Relaxed structures from a DFT study of Cd on Ga's site at the As core of the 90° Shockley partial in GaAs (F-43m)

They can include metastable forms and reference structures, such as a clean host or a free molecule. Learned potentials proposed many of the starting structures, and made any amorphous part.

The defect in the dipole's cell (As288CdGa287, charge -1), relaxed in r2SCAN:
576
Lattice="19.6274 -19.6999 0.0151 21.968 19.6999 -0.0305 0 0 16.0337" pbc="T T T"
As 20.424 -16.827 0.011
Ga 22.715 -15.996 0.01
As 22.619 -13.539 0.007
Ga 17.989 -12.717 0.011
As 17.966 -10.253 0.007
As 10.98 -10.237 0.022
Ga 20.286 -9.436 0.005
As 20.326 -6.977 0.004
As 27.209 -6.985 -0.002
Ga 22.644 -6.152 0
Ga 29.515 -6.188 0.018
Ga 8.596 -6.107 0.017
As 36.244 -3.826 0.005
As 8.504 -3.652 0.016
As 22.771 -3.692 -0.003
As 29.587 -3.732 0.013
Ga 3.809 -2.861 0.015
Ga 18.194 -2.869 -0.002
As 18.536 -0.425 -0.003
Ga 1.104 0.414 0.024
As 35.409 2.802 -0.014
As 21.143 2.868 -0.008
Ga 16.641 3.747 -0.003
Ga 23.475 3.706 -0.012
Ga 37.721 3.694 -0.015
As 16.711 6.181 0.004
As 23.584 6.162 -0.005
As 30.583 6.163 0.047
Ga 19.006 6.985 -0.004
Ga 25.914 6.98 -0.001
Ga 32.934 6.974 -0.001
As 12.133 9.408 -0.013
As 19.026 9.43 0.004
As 25.948 9.442 -0.003
Ga 14.43 10.204 0.024
Ga 21.322 10.261 -0.006
Ga 28.271 10.276 0.01
As 21.282 12.716 -0.007
As 28.245 12.738 -0.006
Ga 16.696 13.444 0
Ga 23.583 13.545 -0.011
As 23.475 15.999 -0.019
Ga 18.854 16.792 -0.011
As 3.447 -0.411 0.079
Ga 7.908 0.401 0.056
Ga 30.571 3.689 0.072
As 14.406 12.639 0.067
Ga 31.906 -2.998 0.256
Ga 13.887 0.617 0.267
As 32.48 -0.648 0.876
Ga 11.643 0.61 1.3
As 34.778 -0.652 1.784
Ga 12.18 -6.044 1.942
As 12.242 -3.563 1.85
As 28.809 -0.469 1.938
Ga 24.336 0.424 1.92
As 10.968 2.931 1.893
Ga 8.701 7.011 1.944
As 16.968 -16.821 2.009
Ga 19.273 -15.989 2.015
As 19.163 -13.535 2.011
As 26.042 -13.505 1.987
Ga 14.461 -12.749 2.013
Ga 21.469 -12.716 2.009
As 14.463 -10.263 2.007
As 21.438 -10.26 2.006
As 28.305 -10.259 1.987
Ga 30.615 -9.509 2.001
Ga 9.816 -9.377 2.031
Ga 16.798 -9.435 2.013
Ga 23.74 -9.432 2.005
As 30.611 -7.083 2.008
As 16.841 -6.966 2.017
As 23.773 -6.98 2.003
As 9.829 -6.886 2.017
Ga 19.178 -6.154 2.009
Ga 26.079 -6.17 1.998
As 5.025 -3.662 2.027
As 19.309 -3.693 2.013
As 26.175 -3.714 1.993
Ga 35.127 -3.07 2.032
Ga 21.647 -2.859 1.997
Ga 28.481 -2.924 2.006
Ga 14.686 -2.808 1.976
As 21.977 -0.412 1.978
Ga 17.501 0.408 2.027
Ga 39.281 0.426 1.983
As 4.233 2.874 1.999
As 17.716 2.865 2.001
As 24.638 2.873 1.982
Ga 34.136 3.555 2
Ga 20.02 3.694 1.999
Ga 27.012 3.669 1.987
Ga 6.488 3.755 1.959
Ga 13.211 3.818 1.967
As 20.13 6.148 2.001
As 27.087 6.144 1.998
As 34.093 6.067 1.99
As 13.27 6.236 2
Ga 15.575 6.98 2.008
Ga 22.437 6.985 1.999
As 15.582 9.414 2.025
As 22.474 9.443 2.001
As 29.456 9.461 2.021
Ga 17.874 10.228 2.012
Ga 24.787 10.275 2
As 17.839 12.671 2.016
As 24.762 12.735 1.996
Ga 20.119 13.518 2.001
Ga 27.078 13.579 2.002
As 20.012 15.97 1.992
Ga 22.287 16.815 1.986
As 21.966 19.272 1.993
Ga 32.905 -6.326 2.127
Ga 7.346 -2.786 2.063
As 15.211 -0.399 2.057
Ga 4.648 0.427 2.065
As 31.689 2.774 2.118
Ga 29.426 6.98 2.05
As 7.032 -0.333 2.201
As 32.874 -3.909 2.261
Ga 31.052 0.382 2.514
As 11.755 -0.359 3.631
Ga 11.193 -2.747 3.911
As 38.09 -0.436 3.929
Ga 27.65 0.405 3.887
Ga 35.705 0.396 3.891
Ga 9.856 3.802 3.922
As 9.844 6.233 3.94
As 20.432 -16.824 4.018
Ga 22.724 -15.994 4.021
As 15.668 -13.548 4.013
As 22.614 -13.543 4.013
Ga 17.99 -12.722 4.014
Ga 24.906 -12.721 4.006
As 10.979 -10.259 4.024
As 17.968 -10.262 4.012
As 24.865 -10.275 4.006
Ga 27.161 -9.477 3.996
Ga 13.302 -9.387 4.003
Ga 20.287 -9.443 4.009
As 20.328 -6.985 4.008
As 27.162 -7.043 4.003
As 13.324 -6.897 3.981
Ga 29.473 -6.331 4.01
Ga 22.642 -6.155 4.004
Ga 15.681 -6.11 4.018
Ga 8.674 -5.992 4.028
As 29.462 -3.916 4
As 22.764 -3.699 3.999
As 15.779 -3.643 4.027
As 8.701 -3.485 4.03
Ga 3.785 -2.871 4.02
Ga 18.162 -2.851 4.013
Ga 25.08 -2.875 3.992
As 3.447 -0.417 4.02
As 25.348 -0.422 3.965
Ga 1.129 0.422 4.001
Ga 14.054 0.395 4.044
Ga 20.871 0.417 4.013
As 28.149 2.832 4.018
As 35.407 2.844 3.992
As 14.284 2.867 3.954
As 21.155 2.867 3.998
As 7.571 3 3.989
Ga 16.579 3.679 3.999
Ga 23.486 3.701 3.989
Ga 37.741 3.691 3.978
As 16.681 6.133 4.01
As 23.595 6.163 3.997
Ga 32.938 6.944 4.003
Ga 12.136 7.015 4.002
Ga 18.982 6.953 4.005
Ga 25.925 6.991 3.997
As 12.13 9.44 4.009
As 19.014 9.403 4.01
As 25.969 9.462 4
Ga 14.444 10.179 4.044
Ga 21.309 10.246 4.005
Ga 28.296 10.32 4.014
As 21.275 12.701 4.004
As 28.304 12.801 4.002
Ga 16.697 13.463 4.031
Ga 23.574 13.534 3.998
As 23.459 15.987 3.991
Ga 18.86 16.811 3.991
As 36.253 -3.791 4.054
As 18.522 -0.409 4.07
Ga 30.574 3.616 4.119
As 30.591 6.108 4.069
As 14.432 12.603 4.092
Ga 31.676 -3.048 4.247
Ga 8.072 0.612 4.287
As 31.135 -0.645 4.813
Ga 10.309 0.602 5.324
As 28.826 -0.625 5.765
As 34.779 -0.487 5.938
Ga 39.254 0.414 5.937
As 10.939 2.924 5.904
As 16.952 -16.829 6.019
Ga 19.263 -15.999 6.022
As 19.154 -13.543 6.022
As 26.042 -13.502 6.024
Ga 14.501 -12.706 6.018
Ga 21.463 -12.725 6.019
As 21.428 -10.269 6.017
As 28.309 -10.26 6.001
As 14.481 -10.236 6.005
Ga 30.611 -9.484 6.029
Ga 9.816 -9.389 6.028
Ga 16.813 -9.426 6.014
Ga 23.73 -9.445 6.009
As 30.606 -7.055 6.039
As 16.853 -6.966 6.008
As 23.755 -6.996 6.011
As 9.828 -6.897 6.027
Ga 19.187 -6.155 6.011
Ga 26.061 -6.205 6.009
Ga 12.175 -6.05 6.006
As 26.125 -3.76 6.009
As 5.001 -3.689 6.015
As 19.316 -3.7 6.005
As 12.229 -3.563 6.003
Ga 28.425 -3.031 5.989
Ga 35.082 -2.951 6.028
Ga 21.653 -2.867 6.004
Ga 7.308 -2.804 6.013
As 21.982 -0.42 6.009
Ga 24.298 0.437 5.986
As 4.23 2.88 6.013
As 17.694 2.86 6.009
As 24.618 2.882 6.002
Ga 13.231 3.71 5.968
Ga 20.012 3.68 6
Ga 26.976 3.7 5.994
Ga 34.233 3.682 6.036
Ga 6.495 3.758 6.018
As 20.124 6.138 6.007
As 34.149 6.149 6.009
As 13.256 6.159 5.99
As 27.075 6.164 6.008
Ga 15.556 6.949 6.019
Ga 8.707 7.002 5.962
Ga 22.434 6.973 6.001
Ga 29.42 6.98 6.045
As 15.579 9.387 6.044
As 22.47 9.431 6.006
As 29.453 9.459 6.02
Ga 17.873 10.208 6.016
Ga 24.783 10.26 6.002
As 17.847 12.652 6.021
As 24.753 12.719 5.999
Ga 20.121 13.524 6.007
Ga 27.064 13.56 5.997
As 20.014 15.981 5.999
Ga 22.292 16.826 5.995
As 21.981 19.285 5.971
Ga 32.904 -6.296 6.098
Ga 14.641 -2.782 6.054
As 6.753 -0.395 6.093
Ga 4.474 0.418 6.055
Ga 17.323 0.416 6.067
As 31.904 2.824 6.147
As 32.869 -3.864 6.18
As 14.93 -0.332 6.195
Ga 32.551 0.438 6.478
As 10.2 -0.384 7.634
Ga 10.816 -2.77 7.911
As 25.485 -0.421 7.93
Ga 27.872 0.419 7.885
Ga 35.923 0.379 7.9
Ga 9.871 3.772 7.924
As 20.426 -16.825 8.029
Ga 22.717 -15.995 8.028
As 15.671 -13.535 8.028
As 22.619 -13.538 8.024
Ga 17.993 -12.714 8.028
Ga 24.902 -12.679 8.016
As 10.978 -10.25 8.037
As 17.965 -10.252 8.024
As 24.877 -10.236 8.015
Ga 13.311 -9.416 8.014
Ga 20.285 -9.437 8.021
Ga 27.182 -9.437 8.005
As 20.323 -6.978 8.021
As 27.204 -6.99 8.015
As 13.354 -6.942 7.989
Ga 22.64 -6.155 8.017
Ga 29.509 -6.199 8.037
Ga 8.596 -6.107 8.031
Ga 15.703 -6.141 8.015
As 36.23 -3.801 8.016
As 8.505 -3.652 8.033
As 15.831 -3.685 8.01
As 22.762 -3.695 8.014
As 29.565 -3.743 8.031
Ga 3.813 -2.859 8.032
Ga 18.191 -2.871 8.014
Ga 25.081 -2.864 8.007
As 18.531 -0.427 8.013
As 38.226 -0.441 7.971
Ga 1.114 0.417 8.038
Ga 20.851 0.417 7.994
As 35.436 2.82 8.026
As 7.627 2.882 7.998
As 21.14 2.866 8.008
As 28.179 2.859 7.975
As 14.359 2.998 8.006
Ga 16.642 3.744 8.015
Ga 23.47 3.706 8.003
Ga 37.747 3.704 8.009
As 30.594 6.112 8.042
As 9.839 6.205 7.961
As 16.712 6.178 8.024
As 23.581 6.161 8.01
Ga 12.138 6.977 7.991
Ga 19.006 6.98 8.014
Ga 25.91 6.981 8.012
Ga 32.935 6.956 8.017
As 12.134 9.407 8.003
As 19.029 9.424 8.021
As 25.946 9.443 8.011
Ga 14.432 10.2 8.045
Ga 21.323 10.259 8.011
Ga 28.268 10.279 8.019
As 21.286 12.713 8.01
As 28.244 12.74 8.007
Ga 16.691 13.458 8.013
Ga 23.586 13.544 8.006
As 23.48 15.999 7.997
Ga 18.85 16.794 8.003
As 3.454 -0.41 8.094
Ga 7.91 0.402 8.073
Ga 30.587 3.62 8.101
As 14.407 12.637 8.091
Ga 31.879 -3.016 8.24
Ga 13.888 0.616 8.284
As 32.43 -0.626 8.75
Ga 11.644 0.61 9.318
As 34.723 -0.616 9.784
As 12.243 -3.562 9.867
As 28.766 -0.472 9.937
Ga 24.315 0.426 9.941
As 10.968 2.931 9.91
As 16.972 -16.82 10.033
Ga 19.276 -15.988 10.035
As 19.164 -13.534 10.029
As 26.043 -13.505 10.004
Ga 14.461 -12.749 10.035
Ga 21.47 -12.716 10.026
As 14.462 -10.263 10.026
As 21.437 -10.261 10.022
As 28.305 -10.259 10.005
Ga 30.616 -9.509 10.017
Ga 9.816 -9.376 10.042
Ga 16.797 -9.435 10.031
Ga 23.739 -9.434 10.022
As 30.608 -7.084 10.026
As 16.84 -6.966 10.034
As 23.769 -6.982 10.02
As 9.829 -6.886 10.03
Ga 19.177 -6.155 10.027
Ga 26.074 -6.174 10.017
Ga 12.18 -6.044 9.958
As 5.026 -3.662 10.044
As 19.306 -3.695 10.031
As 26.167 -3.718 10.01
Ga 35.105 -3.037 10.035
Ga 21.643 -2.861 10.016
Ga 28.471 -2.929 10.033
Ga 14.686 -2.808 9.994
As 21.964 -0.413 9.996
Ga 17.502 0.407 10.046
Ga 39.286 0.428 9.984
As 4.234 2.874 10.017
As 17.717 2.863 10.019
As 24.631 2.874 9.996
Ga 34.134 3.555 10.035
Ga 20.02 3.692 10.017
Ga 27.004 3.675 10.006
Ga 6.489 3.755 9.977
Ga 13.211 3.818 9.984
As 20.131 6.146 10.019
As 27.085 6.148 10.008
As 34.093 6.067 10.014
As 13.27 6.236 10.018
Ga 8.701 7.011 9.961
Ga 15.574 6.981 10.028
Ga 22.437 6.984 10.017
Ga 29.426 6.979 10.039
As 15.581 9.416 10.047
As 22.475 9.442 10.018
As 29.456 9.459 10.019
Ga 17.874 10.228 10.023
Ga 24.788 10.274 10.016
As 17.839 12.671 10.022
As 24.763 12.735 10.013
Ga 20.12 13.518 10.014
Ga 27.079 13.579 10.017
As 20.013 15.97 10.002
Ga 22.288 16.815 9.997
As 21.97 19.272 9.997
Ga 32.894 -6.302 10.137
Ga 7.347 -2.786 10.08
As 15.211 -0.399 10.075
Ga 4.65 0.427 10.083
As 7.033 -0.333 10.219
As 31.685 2.768 10.153
As 32.854 -3.877 10.264
Ga 31.008 0.374 10.47
As 11.755 -0.358 11.648
Ga 11.193 -2.746 11.928
As 38.104 -0.436 11.92
Ga 27.638 0.41 11.9
Ga 35.72 0.389 11.943
Ga 9.856 3.803 11.94
As 20.432 -16.825 12.037
Ga 22.723 -15.996 12.039
As 15.667 -13.548 12.033
As 22.613 -13.545 12.031
Ga 17.989 -12.723 12.031
Ga 24.904 -12.723 12.024
As 17.968 -10.262 12.029
As 24.862 -10.278 12.024
As 10.98 -10.246 12.039
Ga 27.157 -9.48 12.014
Ga 13.304 -9.38 12.02
Ga 20.287 -9.443 12.027
As 20.329 -6.985 12.025
As 27.157 -7.049 12.02
As 13.325 -6.891 11.998
Ga 29.466 -6.336 12.028
Ga 22.642 -6.154 12.022
Ga 15.682 -6.107 12.036
Ga 8.674 -5.992 12.043
As 29.465 -3.929 12.015
As 36.252 -3.797 12.042
As 22.764 -3.699 12.017
As 15.78 -3.641 12.045
As 8.701 -3.485 12.047
Ga 3.784 -2.873 12.036
Ga 18.163 -2.85 12.033
Ga 25.08 -2.873 12.012
As 3.444 -0.418 12.035
As 25.34 -0.419 11.978
Ga 1.125 0.42 12.014
Ga 20.874 0.417 12.037
As 28.142 2.841 12.026
As 35.392 2.84 12.029
As 14.285 2.868 11.972
As 21.156 2.868 12.017
As 7.572 3.001 12.006
Ga 16.58 3.679 12.016
Ga 23.487 3.701 12.008
Ga 37.727 3.688 12
As 16.682 6.133 12.028
As 9.845 6.234 11.957
As 23.598 6.164 12.014
Ga 12.136 7.018 12.019
Ga 18.983 6.954 12.021
Ga 25.928 6.992 12.013
Ga 32.935 6.96 12.021
As 12.129 9.444 12.027
As 19.014 9.405 12.024
As 25.971 9.463 12.015
Ga 21.31 10.247 12.022
Ga 28.299 10.316 12.022
As 21.274 12.702 12.019
As 28.306 12.799 12.015
Ga 16.695 13.464 12.031
Ga 23.573 13.533 12.014
As 23.457 15.987 12.006
Ga 18.856 16.811 11.997
As 18.524 -0.408 12.091
Ga 14.054 0.396 12.062
Ga 30.549 3.681 12.123
As 30.577 6.153 12.061
Ga 14.438 10.198 12.059
As 14.421 12.626 12.106
Ga 31.662 -3.01 12.253
Ga 8.07 0.612 12.305
As 31.161 -0.629 12.742
Ga 10.309 0.602 13.342
As 28.853 -0.633 13.735
As 34.844 -0.56 13.949
As 10.939 2.924 13.921
As 16.945 -16.834 14.036
Ga 19.256 -16.003 14.039
As 19.152 -13.545 14.039
As 26.042 -13.502 14.041
Ga 14.506 -12.687 14.035
Ga 21.461 -12.726 14.037
As 21.428 -10.27 14.034
As 28.31 -10.258 14.018
As 14.488 -10.221 14.022
Ga 30.612 -9.478 14.047
Ga 9.817 -9.381 14.045
Ga 16.818 -9.419 14.031
Ga 23.73 -9.445 14.026
As 16.858 -6.96 14.025
As 23.756 -6.996 14.028
As 9.828 -6.891 14.044
Ga 19.191 -6.151 14.028
Ga 26.062 -6.203 14.027
Ga 12.176 -6.046 14.023
As 26.134 -3.759 14.025
As 5 -3.692 14.032
As 19.321 -3.697 14.023
As 12.23 -3.559 14.021
Ga 28.435 -3.028 13.998
Ga 35.125 -2.972 14.039
Ga 21.658 -2.864 14.024
Ga 7.306 -2.805 14.03
As 21.993 -0.419 14.031
Ga 24.314 0.436 14.012
Ga 39.248 0.407 13.951
As 4.23 2.879 14.031
As 17.696 2.861 14.026
As 24.621 2.883 14.02
Ga 13.231 3.712 13.985
Ga 20.014 3.683 14.018
Ga 26.978 3.702 14.011
Ga 34.18 3.719 14.048
Ga 6.495 3.758 14.035
As 20.125 6.141 14.024
As 13.256 6.161 14.007
As 27.078 6.166 14.026
As 34.157 6.183 14.025
Ga 8.707 7.004 13.979
Ga 15.555 6.955 14.033
Ga 22.437 6.973 14.019
As 22.471 9.432 14.023
As 29.453 9.472 14.036
Ga 17.871 10.212 14.029
Ga 24.785 10.26 14.02
As 17.843 12.654 14.029
As 24.752 12.719 14.017
Ga 20.117 13.524 14.021
Ga 27.065 13.555 14.013
As 20.008 15.981 14.01
Ga 22.287 16.825 14.009
As 21.978 19.284 13.985
As 30.609 -7.049 14.056
Ga 32.898 -6.257 14.117
Ga 14.642 -2.779 14.072
As 6.749 -0.396 14.11
Ga 4.468 0.417 14.073
Ga 17.326 0.417 14.086
As 31.823 2.994 14.129
Ga 29.417 6.996 14.061
As 15.576 9.395 14.055
As 32.877 -3.825 14.194
As 14.932 -0.33 14.212
Cd 32.559 0.565 14.588
As 10.198 -0.384 15.651
Ga 10.816 -2.77 15.928
As 25.527 -0.418 15.949
Ga 27.939 0.413 15.878
Ga 35.936 0.352 15.893
Ga 9.871 3.772 15.941
As 15.668 -13.54 16.041
Ga 24.902 -12.678 16.032
As 24.879 -10.234 16.032
Ga 13.314 -9.408 16.031
Ga 27.184 -9.433 16.021
As 13.356 -6.936 16.006
Ga 15.706 -6.137 16.032
As 15.834 -3.682 16.027
Ga 25.093 -2.858 16.021
As 38.245 -0.445 16
Ga 20.857 0.418 16.013
As 7.627 2.882 16.015
As 28.187 2.864 15.991
As 14.359 2.999 16.022
As 9.839 6.205 15.977
Ga 12.137 6.979 16.008
